formula & system & method & remark & result \\
\hline
SiHBr3* dissociation to SiBr3* and H* on Mo/Si-terminated t-MoSi2(110) & - & harmonic transition-state theory on rev-vdW-DF2 & this method missed its lab check on barriers; it probably has a faster way to split; the saddle is mainly another motion than the bond's breaking & 200 °C forward rate constant, log10(k/s⁻¹) 9.6; 300 °C forward rate constant, log10(k/s⁻¹) 10.1; 400 °C forward rate constant, log10(k/s⁻¹) 10.4; base-10 logarithm of the per-site reverse rate constant in s⁻¹ at 300 °C and unit coverages 8.7; log10 of the reactive sticking coefficient at 300 °C 0.0 \\
hydroxylated m-HfO2(-111) with 2.3 terminal and 2.3 bridging OH groups per nm² & gain peak (mostly the symmetric C-H stretch of CH2 bonded to two C) in the infrared difference spectrum (after less before, reacting groups only, field normal to the surface, 20 cm-1 line width) of the step O-H* + Ru(EtCp)(dmpd) → O-Ru(EtCp)* + Hdmpd (dmpd = 2,4-dimethylpentadienyl), A_cell = 1.3 nm² & r2SCAN+rVV10 & such values missed their lab check in r2SCAN+rVV10; the product may have lower forms & harm. freq. 2994 cm⁻¹ \\
bare Mo(110) & surface Mo atom (bonded to 10 Mo, and to 2 C and Co of the adsorbate; 0.2 Å below the adsorbate-free surface's top heavy atom) beside intact adsorbed Co(CO)3(NO), coverage 0.89 per nm² & r2SCAN+rVV10 & - & smallest bonded Mo–Mo distance 2.59 angstrom; largest bond length d(Mo–Mo) 3.19 angstrom; min. Mo-C bond length (C in adsorbate) 2.19 angstrom; longest Mo–C bond length to the adsorbate 2.20 angstrom; surface–adsorbate Mo–Co bond length 2.56 angstrom \\
the gas-phase ligand exchange WOF4 + SiCl4 → WOClF3 + SiCl3F & - & ωB97X-D3(BJ) & - & R_W–F (reacting bond in reactant 1) 1.85 angstrom; W-F Mayer BO (reacting bond, reactant 1) 1.02; net charge on the W atom in reactant 1 by Hirshfeld partitioning 1.01 e; d(Si–Cl) of the reacting bond in the second reactant 2.02 angstrom; Mayer bond index for the Si-Cl bond that reacts in the second reactant 1.25; silicon partial charge in reactant 2 (Hirshfeld scheme) 0.34 e \\